DFT results

interstitial O in amorphous In-Ga-Zn oxide (In:Ga:Zn = 2:1:3), at a site where it rests at charge 0 as a peroxide ion, with O bonded to In at 2.09 Å, In at 2.19 Å, and O bonded to In at 2.20 Å, Zn at 2.24 Å / DD-PBE0 (remark: a learned potential made the glass; not checked against measurements, and a related check on crystals missed; a single hole may be bound too weakly; one site in one model) / transition level below conduction band (0/-1): 1.12 eV / transition level below conduction band (-1/-2): 1.42 eV / transition level above valence band (0/-1): 1.94 eV / transition level above valence band (-1/-2): 1.64 eV
interstitial molecular O2 in amorphous In-Ga-Zn-O with In:Ga:Zn of 2:1:2, at a site beside a void where it rests at charge 0 as a triplet O2 molecule, with O bonded to Zn at 2.45 Å, and O bonded to no metal / DD-PBE0 (remark: a learned potential made the glass; not checked against measurements, and a related check on crystals missed; one site in one model) / transition level below conduction band (-1/-2): 0.61 eV
nitrogen incorporated in place of oxygen in a low-density amorphous InGaZnO4 network (mass density 4.75 g/cm³), mean over sites / r²SCAN (remark: a learned potential made the glass; not checked against measurements, and a related check on crystals missed; a single hole may be bound too weakly) / transition level below conduction band (+1/0): 1.12 eV / transition level below conduction band (0/-1): 0.45 eV / transition level above valence band (+1/0): 0.37 eV / transition level above valence band (0/-1): 1.03 eV
N-for-O substitution in amorphous Ga-Zn oxide with 1 Ga to every 2 Zn, at an O site originally bonded to Ga at 1.85 Å, Zn at 1.97 Å, Zn at 2.02 Å, Zn at 2.12 Å / DD-PBE0 (remark: a learned potential made the glass; not checked against measurements, and a related check on crystals missed; one site in one model) / transition level below conduction band (+1/-1): 1.69 eV / transition level above valence band (+1/-1): 2.29 eV